NaMoS₂ (sodium molybdenum sulfide) (No. 2) (gap: HSE06, wavelength: 589, thickness: 500) was studied in r2SCAN with independent particles and HSE06's gap, where absorption reaches 1 per μm, where its photon energy at which absorption reaches 1 per μm equals 1.54 eV. Cr3B2O8 (R-3m) was studied in GGA-PBE, where its density equals 4.67 g/cm³, its energy above competing phases equals 163 meV/atom, its cohesive energy equals 5.78 eV/atom and its states at Fermi level equals 0.41 per eV per atom.